DFT results

We ran r2SCAN+rVV10 on rhombohedral IrMn4Rh4Sb [R3m, No. 160] and found that its energy of formation is -0.5 eV/atom.

When orthorhombic ClI2Rb [Pnma, No. 62] is calculated with DFT (PBE), the energy of formation is -1.0 eV/atom.

We ran DFT (PBE) on orthorhombic BaCsI3 [Pnma, No. 62] and found that its energy of formation is -1.7 eV/atom.

When monoclinic Al4Lu3O12Y [Pm, No. 6] is calculated with DFT (r2SCAN), the energy of formation is -3.6 eV/atom.

When tetragonal CoEu2O4 [I4/mmm, No. 139] is calculated with r2SCAN+rVV10, the energy of formation is -2.7 eV/atom.

We ran DFT (r2SCAN) on triclinic KLaO6OsSc [P1, No. 1] and found that its energy of formation is -2.7 eV/atom.

When orthorhombic GdNa2O4Tl [Fmmm, No. 69] is calculated with DFT (r2SCAN), the energy of formation is -2.1 eV/atom.

When orthorhombic B2Pt2Rb [Fddd, No. 70] is calculated with DFT (r2SCAN), the energy of formation is -0.2 eV/atom.

We ran r2SCAN+rVV10 on orthorhombic B5CSc2Ti [Amm2, No. 38] and found that its energy of formation is -0.9 eV/atom.

When orthorhombic AuCl [Cmcm, No. 63] is calculated with r2SCAN+rVV10, the energy of formation is -0.3 eV/atom. Experiment gives AuCl (I41/amd) a formation enthalpy of -35.2 kJ/mol (298 K).

We ran DFT (r2SCAN) on CaNi2Si3 [P4mm] and found that its energy of formation is -0.5 eV/atom.

We ran DFT (r2SCAN) on tetragonal Ge2Hf2NbTi [P42/mmc, No. 131] and found that its energy of formation is -0.7 eV/atom.

We ran DFT (r2SCAN) on cubic Au2Li [Fd-3m, No. 227] and found that its energy of formation is -0.3 eV/atom.

We ran r2SCAN+U+rVV10 on trigonal CrI6MnTl [P-31c, No. 163] and found that its energy of formation is -0.5 eV/atom.

When NiBe8 [I4/mmm] is calculated with DFT (r2SCAN), the energy of formation is -0.1 eV/atom.

We ran r2SCAN+rVV10 on triclinic Ag2NbRbS4 [P1, No. 1] and found that its energy of formation is -0.8 eV/atom.